β-Si3N4(0001) functionalized with NH2 at 6.0/nm² and NH at 6.0/nm², band of the C-H stretch of CH3 bonded to N (the highest in wavenumber of 3 such; one mode per cell) at the reacting site after the step N-H* + HfCp(NMe2)3 → N-Hf(C5H5)(NMe2)2* + HNMe2, cell area 1.5 nm²; DFT-PBEsol (remark: such values missed their lab check in r2SCAN+rVV10; the product may have lower forms); harmonic wavenumber: 3066 cm-1
Si(001) 2×1 surface, H-terminated away from the reaction site, with one Ge atom in the nearest top-layer site of the same kind not bonded to the reaction site, reaction Cl* + H* → HCl(g) (recombinative desorption) at the two atoms of one dimer (Si-Cl and Si-H), 2.36 nm² surface cell; r²SCAN+rVV10; zero-point correction to the reaction energy (to the separated products): -0.08 eV
Ga2O3 in the amorphous phase, Ga atom (bonded to 4 O; to 5 O without the defect; 3.86 Å from the defect) at interstitial H (charge -1; as H on metal; nearest metals Ga at 1.6 Å, Ga at 2.5 Å, Ga at 2.6 Å, Ga at 2.8 Å and Ga at 3.7 Å); DFT-r2SCAN (remark: such values missed their lab check; a learned potential made the glass; usually not the lowest form at this charge; includes a lasting rearrangement of the glass); quadrupole coupling C_Q of ⁷¹Ga: 9.7 MHz; field-gradient asymmetry η: 0.57
interstitial Re in amorphous Ti37Al27C36, starting positions at the largest voids, after relaxation, mean over sites; PBEsol on r²SCAN geometries (remark: not checked against measurements; a learned potential made the glass); solution energy (against bulk Re): -0.08 eV
aqueous equilibrium [LaCl(H2O)7]²⁺ + Cl⁻ ⇌ [LaCl2(H2O)7]⁺; PBE0-D3(BJ)/SMD//B3LYP-D4 with no outer waters (remark: the same calculation in ωB97M-V/SMD missed its lab check; the method's mean absolute error on like measurements is 8.8 log units); log10 of the binding constant at 25 °C: 4.2
bare W(110) slab, MoCl5 adsorbed on a full inhibitor layer of diethyl disulfide (bound by Et2S2 → 2 C2H5S*; 2.7 per nm²), less one molecule per cell,, 1.48 nm² supercell; transition-state theory on r²SCAN+rVV10 (remark: not checked against measurements; the inhibitors move aside, over an unknown barrier; with estimated vibrations); Arrhenius activation energy of molecular desorption (400 °C): 6.74 eV; log10 of the prefactor of molecular desorption in s⁻¹ (400 °C): 18.7; log10 of the rate constant of molecular desorption in s⁻¹ (250 °C): -46.2; log10 of the rate constant of molecular desorption in s⁻¹ (400 °C): -31.8; log10 of the rate constant of molecular desorption in s⁻¹ (550 °C): -22.6
aminated monoclinic HfO2(001), with 3.8 bridging NH2 and 3.8 bridging OH per nm², etch step *Hf + *OH + HF(g) → *Hf-F + H2O(g) (HF turning OH into H2O), 1.06 nm² cell; HSE06-D3(BJ)//r²SCAN+rVV10 (remark: not checked against measurements; other bonds change too; the surface is metastable, as it has a lower form); reverse barrier (from the adsorbed products): 0.32 eV; overall barrier (largest rise from any state to a later one, desorption included): 0.35 eV
the reaction CH2C(N)NH2* → CH2C(N)NH* + H* on Ni/Si-terminated NiSi(111); r²SCAN+rVV10//rev-vdW-DF2 (remark: the same calculation in rev-vdW-DF2 missed its lab check; the surface itself rearranges); activation barrier from the adsorbed reactant: 1.05 eV
gaseous InCp⁻, doublet, rearranged, anion of: (cyclopentadienyl)indium; ωB97X-D3(BJ) (remark: more diffuse functions might bind the anion more; the ion is at best metastable); zero-point energy: 2.224 eV
zinc-blende InAs (F-43m), Cl on As's site, charge +2; DFT-r2SCAN (remark: the host's gap nearly or wholly closes in this functional); on-site force constant of Cl (in any direction): 1.4 eV/Å²
charge-compensated Ba-doped tetragonal ZrO2 (P42/nmc) with Ba on 6.25% of cation sites and vacancies on 3.12% of O sites, on a (111) polar-phase template at 0% epitaxial strain, in its own energetically favored orientation, one Zr30Ba2O62 quasirandom configuration; DFT-r2SCAN (remark: the same calculation in r2SCAN+rVV10 missed its lab check; the tetragonal cell is distorted, and is tetragonal only on average); mean static permittivity (at fixed strain): 41.7; static permittivity normal to the film (at fixed strain, with its fourfold axis at about 55° to the film's normal): 30.7; lowest principal static permittivity (at fixed strain): 26.3; middle principal static permittivity (at fixed strain): 33.8; highest principal static permittivity (at fixed strain): 65.1
amorphous InGaZnO4 of low density (5.24 g/cm³), Zn atom (bonded to 4 O at 1.88 to 2.36 Å), defect-free, quenched sample 3; DFT-r2SCAN (remark: such values missed their lab check; a learned potential made the glass); quadrupole coupling C_Q of ⁶⁷Zn: 33.3 MHz; field-gradient asymmetry η: 0.45
bare (111)-oriented Cu2O surface, ordered monolayer of the alcohol C4H10O (R-OH → RO* + H*, R = butyl, H* on a surface anion), molecular coverage 3.23 nm⁻², 1 per periodic cell; rev-vdW-DF2 (remark: not checked against measurements; a non-stoichiometric surface may be more stable; protons moved, so the layer isn't quite the equation's product; includes a rearrangement of the surface); reaction energy per molecule (from the uncoated surface and the gas, negative if favourable): -1.47 eV; reaction energy per area (from the uncoated surface and the gas, negative if favourable): -4.7 eV/nm²
M-phase (P21/c) ZrO2 (010) film with 6 layers of metal ions and vacuum on both sides, NH3 coverage of 2 per 27 Å² on each side; one-shot HSE06 on r²SCAN+rVV10 orbitals and geometries (remark: not checked against measurements; sensitive to the arrangement of H; the k-mesh can miss a band edge); electron affinity (from the bulk band edge, mean of both faces): 0.24 eV
gas-phase dissociative ionization e⁻ + tBuNHNH2 → NHtBu + NH2⁺ + 2 e⁻, parent molecule: tert-butylhydrazine; CCSD(T)//ωB97X-D3(BJ); thermochemical threshold energy at 0 K: 13.80 eV
3C-carborundum, substitutional Ru impurity at the Si site (RuSi), global-minimum configuration found for each charge state; DD-r²SCAN (remark: not checked against measurements); relaxation volume (charge +1, Fermi level at the valence band top): 4.4 Å³; relaxation volume (charge +1, Fermi level at the conduction band bottom): 4.1 Å³; slope of the formation energy with tensile biaxial strain in the (001) plane (charge +1, Fermi level at the valence band top, minimum over orientations): -98 meV/%; slope of the formation energy with tensile biaxial strain in the (001) plane (charge +1, Fermi level at the valence band top, maximum over orientations): -68 meV/%; slope of the formation energy with tensile strain under uniaxial stress along [110] (charge +1, Fermi level at the valence band top, minimum over orientations): -52 meV/%; slope of the formation energy with tensile strain under uniaxial stress along [110] (charge +1, Fermi level at the valence band top, maximum over orientations): -36 meV/%
gaseous MoCl3(OEt)⁻, quartet, anion of: trichloro(ethoxo)molybdenum; ωB97M-V//ωB97X-D3(BJ) (remark: the doublet is spin-contaminated, so the true gap may differ much); electronic energy of the doublet relative to the quartet: 0.50 eV
rhodium monosilicide (RhSi) (Pnma, No. 62), B interstitial (B_i), most favorable B site, 4 Si + 5 Rh coordination, μ_B = μ(α-rhombohedral B); DFT-r2SCAN (remark: not checked against measurements); solution energy (without zero-point energy): 1.41 eV
bare Ru(0001) slab, (2,4-dimethylpentadienyl)(ethylcyclopentadienyl)ruthenium adsorbed on a full inhibitor layer of butylphosphonic acid (bound by BuPO3H2 → PC4H10O3* + ½ H2; 5.7 per nm²), 1.57 nm² supercell; transition-state theory on optB88-vdW//r²SCAN+rVV10 (remark: not checked against measurements; the reference layer relaxed to a lower form; with estimated vibrations); log10 of the rate constant of molecular desorption in s⁻¹ (150 °C): 10.8; log10 of the rate constant of molecular desorption in s⁻¹ (250 °C): 12.4
gas-phase reaction BiH2(tBu) → BiH2 + tBu; r²SCAN-D4//PBE0-D3(BJ) (remark: not checked against measurements); bond dissociation enthalpy at 298 K: 147.8 kJ/mol
hydrogen interstitial close to the amorphous SiO2/amorphous InGaZnO4 interface, depth of 4.1 Å in amorphous SiO2 from interface 2, 1 O neighbor(s) in charge state +1, 1 Si neighbor(s) in charge state -1; DFT-HSE06 (remark: one site in one model; a metastable level; not converged with the cell's size; this method missed its lab check; includes rebonding); mass-weighted displacement ΔQ between the charge states (0/-1): 16.2 amu^½ Å
bare Mo(110) slab, reaction [C6H5N]H* + InMe3 → [C6H5N]InMe2* + CH4 (InMe3 = trimethylindium) at a full inhibitor layer of aniline (bound by aniline → C6H6N* + ½ H2; 2.6 per nm²), 1.54 nm² supercell; r²SCAN+rVV10 (remark: not checked against measurements); transition-state energy (relative to the separated reactants): 0.61 eV; activation barrier (from the adsorbed state): 1.42 eV; reaction energy (from the separated reactants to the adsorbed products): -1.00 eV; reaction energy (from the separated reactants to the separated products): -0.81 eV
Cu(111) (clean surface), surface Cu atom (bonded to 9 Cu, and to N of the adsorbate; 0.1 Å above the adsorbate-free surface's top heavy atom; one of 3 alike) beside intact adsorbed NO, adsorption density 1.14 nm⁻²; r²SCAN ΔSCF on r²SCAN+rVV10 geometries; core-level Cu 2p3/2 binding energy (from the Fermi level, calibrated to one measured line): 932.80 eV; core-level Cu 2p3/2 binding-energy shift (relative to the substrate's own line): -0.01 eV; initial-state part of the Cu 2p3/2 shift (relative to the substrate's own line): 0.17 eV; final-state (screening) part of the Cu 2p3/2 shift (relative to the substrate's own line): -0.18 eV
the reaction Al(acac)I2* → Al(acac)I* + I* on Al/Co-terminated CoAl(110), acac: acetylacetonate; r²SCAN+rVV10//rev-vdW-DF2 (remark: the same calculation in rev-vdW-DF2 missed its lab check; the barrier may be far too high, as the path may not begin at the reactant's lowest pose; the slab's lower magnetic state isn't used); energy of the transition state relative to the gas-phase reactant: -2.69 eV